1. MgScS2 (space group No. 166), (11-20) surface, 5.4 Å thick layer: mBEEF workfunction 3.06 eV
2. MgAg2In (space group Fm-3m), (110) surface, 4.7 Å film: r2SCAN meta-GGA workfunction 4.14 eV